| Crystal | Symmetry | System | Theory | Remark | Result |
|---|---|---|---|---|---|
| HfZn3Ga3 | R-3m | ε_biax = -0.5% in the (0001) plane | r2SCAN | - | volume 17.6 Å³/atom |
| Mo4Ir | I4/m | - | rSCAN | doubtful: it includes the strain energy of another functional's geometry | formation energy 0.06 eV/atom |
| Sr2IrPt3In4 | P-4m2 | 6 GPa | r2SCAN | - | volume 21.6 Å³/atom |
| C14H4Te12 | P-1 | - | PBEsol+D3(BJ) | - | calculated band gap 0.35 eV |
| La2ScAlO6 | I4/m | lattice fixed to that of La2LuAlO6 | r2SCAN | - | calculated smallest direct gap 3.976 eV |
| CdHg3MgSe5 | R3m | at 1.5 GPa | r2SCAN | - | volume 28.0 Å³/atom |
| Ca3PbSe4 | Imma | - | WC | doubtful: it includes the strain energy of another functional's geometry | energy relative to the P4/mmm order 0.118 meV/atom |
| Ag2InGaS4 | I-42m | - | r2SCAN | - | calculated band gap 0.86 eV |
| PdCu | R-3m | - | WC | doubtful: it includes the strain energy of another functional's geometry | energy relative to the CsCl type structure 33.22 meV/atom |
| Mn6Co7 | R-3m | 4 GPa | SevenNet-l3i5 (machine-learned potential) | - | volume 11.0 Å³/atom |
| ZrTaMo2S8 | Pmm2 | - | r2SCAN+rVV10 | - | longest distance from Zr to its first shell of neighbours 2.595 Å |
| RhSn4 | P3121 | 2 GPa | PBEsol | - | density of states within about 0.4 eV of the Fermi level 0.328 states/eV per atom |